Calculated properties

We ran rev-vdW-DF2 on the surface reaction CH2CO* + O* ⟶ CHCO* + OH* on the Mo(110) slab (remark: this method missed its lab check) and found that its transition-state energy relative to the separately adsorbed reactants is 1.46 eV.